DFT results

ordered Hf$_{0.75}$Zr$_{0.25}$P (P3m1), neutral phosphorus vacancy (site 2 of 4), 32-atom supercell; PBEsol; DOS near E$_{F}$ (about ±0.4 eV): 0.334 states/eV per atom